When a (100) film of Ag1 Ni2 Sn1 (thickness ≈ 9 Å, indexed as {0001} in the underlying hexagonal cell, Sb substituted for the outermost Sn) is calculated with PBEsol, the mean nearest-neighbor separation is 2.553 Å, the out-of-plane distance between the outermost atoms is 7.268 Å and the distance from a substituted site to the nearest host atom in the film is 2.592 Å.